DFT results

Q: What does r²SCAN+rVV10 give for YPd3Bi3 in P6_3/mmc, hexagonal?
A: The magnetization M is 0.00 μB/atom.

Task: estimate the DFT (r2SCAN) result for Ti2Fe2Ir2GaGe in P-4m2, tetragonal.
Answer: compression modulus 188 GPa

Task: estimate the r²SCAN+rVV10 result for Mn2CrSbS6 in I2_12_12_1, orthorhombic.
Answer: crystallographic density D_x 3.93 g/cm^3, energy above the lowest-energy combination of other phases 95 meV per atom, atomization energy per atom 3.92 eV atom⁻¹ and electronic DOS g(E_F) 0.08 per eV per atom

Task: estimate the HSE06 with independent particles, at 589 nm result for scheelite-type scandium orthovanadate (wavelength: 589).
Answer: n at 589 nm (HSE06, for ħω < direct E_g) 2.33 and birefringence Δn at 589 nm from the HSE06 band structure (for a photon energy below the direct gap) 0.188

Q: What does DFT (r2SCAN) give for Li3VO4 in Pmn21?
A: The G is 36 GPa and the Young's modulus E is 93 GPa.

Q: What does r²SCAN+rVV10 give for Ba2Bi2O7 in Imma?
A: The G is 57 GPa and the Young's modulus E is 147 GPa.

Task: estimate the r²SCAN+rVV10 result for SbSiTe4 in P-1.
Answer: computed minimum direct energy gap 0.09 eV

Task: estimate the DFT (r2SCAN) result for ScOsO4 in P2_1/c, monoclinic.
Answer: G 96 GPa and Young's modulus E 250 GPa

Q: What does r²SCAN+rVV10 give for Y2PtSe4 in P4/mmm?
A: The crystallographic density D_x is 6.76 g/cm^3, the energy above the lowest-energy combination of other phases is 197 meV per atom, the atomization energy per atom is 5.14 eV atom⁻¹ and the electronic DOS g(E_F) is 0.11 per eV per atom.

Task: estimate the DFT (r2SCAN) result for the (111) surface of MnRhB in Pnma.
Answer: E_surf 2.06 J/m²

Q: What does AMSET (on r²SCAN's bands) give for CdAlSiAs3 in C2221 (light: lamp, lifetime: 1, gap: HSE06, bands: semilocal)?
A: The electron mobility in the cell is 1893.5 cm²/(V s) and the hole mobility (μ_h) of the cell's absorber is 196.8 cm²/(V s).

Task: estimate the DFT-PBEsol result for MnFe in Pnma.
Answer: atomic volume 10.0 Å^3/atom